O-site N (next to 1 Ir and 2 Nb) in orthorhombic Ir2NbVO8 (space group Pmmm, #47) (1 out of 16) was studied in PBEsol, where its density of states within about 0.4 eV of the Fermi energy equals 0.453 states/eV per atom, its spin polarisation near the Fermi level equals 25.33 %, its total spin moment m_s of the cell equals 1.398 μB and its maximum spin magnetic moment on a single atom equals 0.664 μB.
A neutral Ni antisite on the Co site in tetragonal HfCoNiSi2 (space group I-4m2, #119) (25-atom host supercell) was studied in PBE, where its density of states within about 0.4 eV of the Fermi energy equals 0.603 states/eV per atom, its spin polarisation near the Fermi level equals -3.08 %, its total spin moment m_s of the cell equals 3.221 μB and its maximum spin magnetic moment on a single atom equals 0.508 μB.
Within PBEsol, Ge-site Sb in tetragonal Si3CGe2 (space group I-4m2, #119) (dopant: Sb, 25%) is found to have a density of states within about 0.4 eV of the Fermi energy of 0.214 states/eV per atom.
Al-site Si in tetragonal MoCrAl (space group I4mm, #107) (dopant: Si, 11.1%) was studied in PBEsol, where its density of states within about 0.4 eV of the Fermi energy equals 0.760 states/eV per atom.
Ta-site Nb in trigonal TaWS3Se (space group P3m1, #156) (1 out of 4) was studied in PBE+D3(BJ) (remark: doubtful), where its density of states within about 0.4 eV of the Fermi energy equals 0.354 states/eV per atom.
Within rev-vdW-DF2, Si6GeC3Sn2 (space group Cm) (remark: doubtful) is found to have a density of states within about 0.4 eV of the Fermi energy of 0.110 states/eV per atom.
Within PBE+D3, tetragonal Li2Mg3As2S (space group P4/mmm, #123) is found to have a density of states within about 0.4 eV of the Fermi energy of 0.180 states/eV per atom.
Within PBE+rVV10L, N substituting for C in V2AlC MAX phase (space group P63/mmc) (1 in 8) is found to have a density of states within about 0.4 eV of the Fermi energy of 0.566 states/eV per atom.
Within PBEsol, LaMn2Li3 (space group P6/mmm) is found to have a density of states within about 0.4 eV of the Fermi energy of 0.797 states/eV per atom and a maximum spin magnetic moment on a single atom of 3.360 μB.
C-site N in a sheet of YCBr (dopant: N, 12.5%) was studied in PBE, where its density of states within about 0.4 eV of the Fermi energy equals 0.234 states/eV per atom.
Within LDA, Si-site As (next to 4 Pd, 2 Pt and 2 Si) in orthorhombic PtPdSi2 (space group Pmc2_1, #26) (with 25% arsenic and +2.4% equibiaxial strain parallel to (010) in the ordered crystal's frame) is found to have a density of states within about 0.4 eV of the Fermi energy of 0.315 states/eV per atom.
Within PBEsol, hexagonal TiMo3N4 (space group P-6m2, #187) is found to have a density of states within about 0.4 eV of the Fermi energy of 0.432 states/eV per atom.
rhombohedral MnCo3Si4 (space group R3, #146) was studied in LDA, where its density of states within about 0.4 eV of the Fermi energy equals 0.754 states/eV per atom and its maximum spin magnetic moment on a single atom equals 0.006 μB.
Sb substituting for Si in Co3NiSi8 (space group Pm-3m) (1 in 16) was studied in SCAN, where its density of states within about 0.4 eV of the Fermi energy equals 0.211 states/eV per atom.
Within PBEsol, Sn3Ge4C3 (space group Cm) is found to have a density of states within about 0.4 eV of the Fermi energy of 0.194 states/eV per atom.
Zr substituting for W in WMoN2 (space group P63/mmc) (1 in 8) was studied in PBE, where its density of states within about 0.4 eV of the Fermi energy equals 0.404 states/eV per atom.
tetragonal ordered Sn0.25Ge0.75 (space group P-4m2, #115) was studied in PBEsol, where its density of states within about 0.4 eV of the Fermi energy equals 0.092 states/eV per atom.
Within PBE, N-site O (next to 3 Cr and 3 W) in trigonal W2MoCrN4 (space group P-3m1, #164) (dopant: O, 6.25%) (remark: doubtful) is found to have a density of states within about 0.4 eV of the Fermi energy of 0.530 states/eV per atom.
A nanosheet of Ti3ZrSe7Te was studied in PBEsol, where its density of states within about 0.4 eV of the Fermi energy equals 0.301 states/eV per atom.
Ti-site vanadium in tetragonal TiAu4 (space group I4/m, #87) (dopant: V, 25%) was studied in PBEsol, where its density of states within about 0.4 eV of the Fermi energy equals 0.564 states/eV per atom, its spin polarisation near the Fermi level equals 29.57 %, its total spin moment m_s of the cell equals 1.976 μB and its maximum spin magnetic moment on a single atom equals 1.929 μB.
Within r²SCAN, Ge-site Sn in A15 Mo3Ge (space group Pm-3n, #223) (1 out of 8) is found to have a density of states within about 0.4 eV of the Fermi energy of 0.489 states/eV per atom.
Within PBE, monoclinic Si5C3Ge2 (space group Cm, #8) is found to have a density of states within about 0.4 eV of the Fermi energy of 0.132 states/eV per atom.
A neutral vacant Ru site in hexagonal ruthenium(III) bromide (space group P6_3/mcm, #193) (24-atom host supercell) was studied in PBE+D3(BJ) (remark: doubtful), where its density of states within about 0.4 eV of the Fermi energy equals 0.842 states/eV per atom.
W-site vanadium in orthorhombic HfWO4 (space group Cmmm, #65) (1 out of 4) was studied in r²SCAN, where its density of states within about 0.4 eV of the Fermi energy equals 0.651 states/eV per atom.